DFT results

OsAl in Pm$\bar{3}$m, Ga dopant on an Os site (GaOs)
functional: optB86b-vdW on r2SCAN geometries
remark: not checked against measurements
solution energy of Ga relative to bulk Ga and bulk Os: 0.45 eV

rhodium aluminide in Pm$\bar{3}$m, Ag dopant on a Rh site (AgRh)
functional: PBEsol on r2SCAN geometries
remark: not checked against measurements
solution energy of Ag relative to bulk Ag and bulk Rh: 2.66 eV

TaN in P-62m, Mn on N's site, rich limits set by the pure elements or spontaneous vacancies, ignoring other compounds
functional: PBEsol on r2SCAN geometries
remark: not checked against measurements; may not be converged with the cell's size
solution energy of Mn under Ta-rich conditions, relative to bulk Mn: 4.21 eV
solution energy of Mn under N-rich conditions, relative to bulk Mn: 6.90 eV

hafnium carbide in Fm$\bar{3}$m, Os dopant on a Hf site (OsHf), element-rich limits at μ$_i$ = μ$_i$(pure element) or where a vacancy formation energy reaches zero, other compounds neglected
functional: RPBE on r2SCAN geometries
remark: not checked against measurements
solution energy of Os under Hf-rich conditions, relative to bulk Os: 3.39 eV
solution energy of Os under C-rich conditions, relative to bulk Os: 2.27 eV

Nb4N3 in I4/mmm, interstitial Cl, most stable site, Cl next to 6 Nb and 12 N, Cl taken from HCl with release of H2
functional: PBEsol on rescaled r2SCAN geometries
remark: not checked against measurements
dissolution energy neglecting zero-point vibrations: 3.45 eV
heat of solution with the ZPE correction calculated in r2SCAN: 3.46 eV

Ni_i in amorphous HfSiO$_4$, charge state q = -1, electron chemical potential at midgap, average over the cells' most stable sites
functional: r2SCAN+rVV10 on r2SCAN geometries
remark: not checked against measurements; a learned potential made the glass
solution energy relative to bulk Ni: 3.52 eV
solution energy relative to an isolated Ni atom: -1.33 eV

Pd2Si in P-62m, Cu on Si's site, the lowest of the inequivalent sites, rich limits set by the pure elements or spontaneous vacancies, ignoring other compounds
functional: optB86b-vdW on r2SCAN geometries
remark: not checked against measurements
solution energy of Cu under Pd-rich conditions, relative to bulk Cu: -0.34 eV
solution energy of Cu under Si-rich conditions, relative to bulk Cu: 1.68 eV

Li_i in amorphous ZrB$_2$, initially placed in the largest voids and relaxed, averaged over sites
functional: RPBE on r2SCAN geometries
remark: not checked against measurements; a learned potential made the glass
solution energy relative to bulk Li: 0.33 eV

dinickel silicide in Pnma, Sb dopant on a Ni site (SbNi), energetically preferred site among the inequivalent ones
functional: r2SCAN
remark: not checked against measurements
solution energy of Sb relative to bulk Sb and bulk Ni: 4.44 eV

tungsten mononitride in Pm$\bar{3}$m, Cd in an interstitial position (Cd$_{i}$)
functional: PBEsol on r2SCAN geometries
remark: not checked against measurements; it pushes an atom of W off its site
solution energy of Cd relative to bulk Cd: 4.40 eV

niobium trialuminide in I4/mmm, Re dopant on an Al site (ReAl), most favorable crystallographically distinct site, rich conditions limited only by the pure elements or spontaneous vacancies, no other intermetallics or compounds included
functional: r2SCAN
remark: not checked against measurements
solution energy of Re under Nb-rich conditions, relative to bulk Re: 1.53 eV
solution energy of Re under Al-rich conditions, relative to bulk Re: 2.17 eV

Ti2CN in I41/amd, Re on Ti's site, an ordered alloy
functional: r2SCAN
remark: not checked against measurements
solution energy of Re relative to bulk Re and bulk Ti: 3.62 eV